DFT results

Q: What does DFT (PBEsol) give for an IrCo5(010) slab [Cm, #8] (film 6.4 angstroms in thickness)?
A: The mean distance to the nearest neighbour is 2.395 Å, the distance between the film's outermost nuclei is 5.101 Å and the shortest distance between two atoms is 2.340 Å.

Q: What does DFT (PBEsol) give for the (010) surface of TiCoSi [P21/m] (3.6 Å film)?
A: The mean distance to the nearest neighbour is 2.275 Å, the distance between the film's outermost nuclei is 2.636 Å and the shortest distance between two atoms is 2.193 Å.

Task: estimate the DFT (PBEsol) result for a (10-11) film of Ti2Ta (around 9 angstroms thick, outermost titanium swapped out for scandium).
Answer: calculated band gap 0.0 eV

Task: estimate the r2SCAN meta-GGA result for Sr3BiO6 [R-3, #148].
Answer: density of states within about 0.4 eV of the Fermi level 1.108 states/eV per atom

Task: estimate the r2SCAN meta-GGA result for the (110) surface of cubic Cs2NaAlF6 [Fm-3m] (6.1 Å film).
Answer: ionization potential 7.3 eV

Q: What does TASK give for Cs3KS2 [P-4m2, #115]?
A: The calculated widest gap near the Fermi level is 4.508 eV and the calculated gap between filled and empty levels is 4.508 eV.

Q: What does HSE06 hybrid DFT give for AgSbHF5 [I4mm, #107] (remark: doubtful: it includes the strain energy of another functional's geometry)?
A: The energy of mixing from AgSbF6 and AgSbH6 in the Fm-3m structure is -33.38 meV/atom.

Task: estimate the DFT-LDA result for Cd4ZnSeTe4 [R3m, #160].
Answer: mean electron effective mass 0.04 electron masses

Q: What does SOGGA give for Zn2SeTe [I-42d, #122] (remark: doubtful: it includes the strain energy of another functional's geometry)?
A: The formation energy is -0.5 eV per atom.

Task: estimate the DFT (PBEsol) result for a neutral In vacancy in Zr4InC2Se [P-6m2] (32-atom cell, from the pure elements).
Answer: formation energy 2.8 eV

Q: What does DFT (PBEsol) give for BaIn2Te4 [Cccm, #66]?
A: The calculated widest gap near the Fermi level is 0.855 eV and the calculated gap between filled and empty levels is 0.855 eV.

Q: What does r2SCAN+rVV10 give for a neutral vacant sulfur site (next to 3 W) in TaWS2Se2 [R3m, #160] (cell size N_atoms = 24)?
A: The density of states within about 0.4 eV of the Fermi level is 0.368 states/eV per atom.